Compound; Space group; System; Functional; Remark; Result
intermetallic LaYMn2Al6; Fm-3m, No. 225; -; DFT-r2SCAN; -; "transverse speed of sound in a polycrystal 3.538 km/s; elastic Debye temperature 438.7 K"
InGa3P2Sb2; P-4m2, No. 115; B substituting for Ga (B_Ga) (next to 4 Sb), 1-in-12 replacement; DFT-HSE06; -; "theoretical widest gap near the Fermi level 0.794 eV; theoretical gap between filled and empty levels 0.794 eV"
intermetallic LaY4Al2; R-3m, No. 166; (10-11)-oriented surface, 13.5 Å thick; v2-sregTM; -; density of states within about 0.2 eV of the Fermi level 1.403 states/eV per atom
intermetallic Pt2NiCu3; C2/m, No. 12; -; r2SCAN-L; doubtful: it includes the strain energy of another functional's geometry; formation energy -0.11 eV per atom
intermetallic La5IrGa2; Pbam, No. 55; neutral missing La atom (v_La) (next to 1 Ir), 32-atom supercell, elemental reference states; DFT-r2SCAN; -; formation energy 2.72 eV
NaBC; P6_3/mmc, No. 194; (11-20)-oriented surface, 4.2 Å thick; HISS; doubtful: it includes the strain energy of another functional's geometry; surface energy 1.83 J/m²
MgCdZn4O6; P3; neutral Cd interstitial, 36-atom cell, from the pure elements; DFT-PBEsol; -; formation energy 3.69 eV
intermetallic Sc5Ni4Zn; P4/mmm, No. 123; (110)-oriented surface, 6.7 Å thick; DFT-PBEsol; doubtful; density of states within about 0.2 eV of the Fermi level 0.782 states/eV per atom
intermetallic Ta2Ru3Co3; P-4m2, No. 115; Ir substituting for Co (Ir_Co) (next to 4 Co, 4 Ru and 4 Ta), 1-in-12 replacement; DFT-r2SCAN; -; substitution energy -0.96 eV
Y4BiAs2Se; P2/m, No. 10; Lu substituting for Y (Lu_Y) (next to 3 As, 2 Bi and 1 Se), 1-in-16 replacement; DFT-r2SCAN; -; density of states within about 0.4 eV of the Fermi level 0.263 states/eV per atom
intermetallic FeAu4; I4/mmm, No. 139; (001)-oriented surface, 9.9 Å thick; PBEsol+DMFT; -; "largest lasting moment of a d shell in the paramagnet 2.758 μB; largest instantaneous moment of a d shell 2.882 μB"
strontium gold phosphide SrAuP; I4_1md, No. 109; (100)-oriented surface, 10.7 Å thick; rev-vdW-DF2; doubtful: it includes the strain energy of another functional's geometry; surface energy 1.05 J/m²
intermetallic La3ZnIn2; P4/mmm, No. 123; (110)-oriented surface, 10.6 Å thick; HSE03+SOC; -; theoretical band gap 0.00 eV
manganese nickel sulfide MnNi3S4; P-43m, No. 215; Se substituting for S (Se_S), 1-in-16 replacement; DFT-PBEsol; -; density of states within about 0.4 eV of the Fermi level 0.577 states/eV per atom
Mg2Cd2S3Se; Cm, No. 8; (010)-oriented surface, 10.3 Å thick; r2SCAN+D3(BJ)-ATM; -; theoretical band gap 2.73 eV
ordered Zr0.5Ti1.5Ge; I4mm, No. 107; (100)-oriented surface, 3.7 Å thick; HSEsol; -; theoretical band gap 0.00 eV
Pb4O2SBr2; C2/m, No. 12; -; HISS; -; theoretical band gap 2.70 eV
Cd3ZnSe2Te2; Pm; I substituting for Se (next to 3 Cd and 1 Zn), 1 in 8; TM; doubtful: it includes the strain energy of another functional's geometry; substitution energy 1.18 eV
pentavanadium octasulfide; C2/m, No. 12; Ga substituting for S (Ga_S) (site 2 of 3), dopant: Ga, 12.5%; DFT-r2SCAN; doubtful; "density of states within about 0.4 eV of the Fermi level 0.353 states/eV per atom; net spin moment of the cell 0.023 μB; largest spin moment on one atom 1.902 μB"
hexagonal Pd2Ge; P-62m; -; DFT-PBEsol; -; volume 14.7 Å³ per atom
intermetallic Fe3Co; I4/mmm, No. 139; neutral interstitial O atom (O_i), in the iron-rich limit, using a cell of 32 atoms; vdW-DF2; doubtful: it includes the strain energy of another functional's geometry; formation energy 1.25 eV
intermetallic MoCo3Al2; P4/mmm, No. 123; -; PET-OMat-S (machine-learned potential); -; "elastic constant C44 156.2 GPa; Poisson's ratio (Hill average) 0.254; longitudinal speed of sound in a polycrystal 6.850 km/s; transverse speed of sound in a polycrystal 3.935 km/s; elastic Debye temperature 568.0 K"
intermetallic Rh3Pd; P4/mmm, No. 123; Ru substituting for Rh (Ru_Rh) (next to 12 Rh), 1-in-24 replacement; DFT-HSE06; -; substitution energy -0.18 eV
intermetallic Ta4Mo3; R3m, No. 160; Nb substituting for Mo (Nb_Mo) (next to 1 Mo and 7 Ta), 1-in-12 replacement; BLYP; -; density of states within about 0.4 eV of the Fermi level 0.846 states/eV per atom